DFT results

CZr (space group Fm-3m), zinc-on-carbon substitution by r2SCAN (remark: not checked against measurements) => solution energy of Zn relative to bulk Zn and diamond 3.29 eV
Ti2AlC (space group P63/mmc), Zr on Ti's site by PBEsol on r2SCAN geometries (remark: not checked against measurements) => solution energy of Zr relative to bulk Zr and bulk Ti 0.44 eV
N2TaTi (space group I41/amd), rhenium-on-tantalum substitution, atomically ordered alloy by PBEsol on r2SCAN geometries (remark: not checked against measurements) => solution energy of Re relative to bulk Re and bulk Ta 3.62 eV
amorphous-phase Ga2O3, one Kr atom, guest in the most stable position of one cell, its centre 2.22 Å from the nearest atom of the empty glass, nearest guest–host pair Kr–O at 2.75 Å by PBE0-D3(BJ) on r2SCAN+rVV10 geometries (remark: not checked against measurements; a learned potential made the glass) => insertion energy (from the gas phase, negative when bound) 1.53 eV